N2O on the bare surface of amorphous InGaZnO4 (molecular adsorbate, areal density 0.86 nm⁻²) was studied in r2SCAN+rVV10 (remark: one small patch, and a learned potential made the glass), where its distortion energy of the surface on adsorption equals 0.09 eV, its ΔE_def of the adsorbate equals 0.02 eV, its E_int between the deformed adsorbate and surface equals -0.74 eV, its nonlocal dispersion contribution to the adsorption energy equals -0.13 eV, its change in vibrational zero-point energy (ZPE) due to adsorption equals 0.03 eV and its ω_max of the adsorbate (harmonic) equals 2382 cm⁻¹.